Simulation summary

Within DFT-r2SCAN, a rhodium atom occupying a barium lattice site (Rh_Ba) in rhombohedral barium titanate (remark: this charge state isn't settled) is found to have a rhodium Bader net charge at a total defect charge of +3 of 1.71 e. Within r2SCAN+rVV10, a rhodium atom occupying an arsenic lattice site (Rh_As) in As2Se3 (arsenic triselenide) (C2/m) (4i Wyckoff site, 6 Se neighbours, mean distance 2.68 Å) (remark: this charge state isn't settled) is found to have a rhodium Bader net charge at a total defect charge of -2 of 0.34 e. Within r2SCAN+rVV10, a rhodium atom occupying a molybdenum lattice site (Rh_Mo) in 2H-molybdenum diselenide is found to have a rhodium Bader net charge at a total defect charge of 0 of 0.18 e and a rhodium Bader net charge at a total defect charge of -1 of 0.11 e.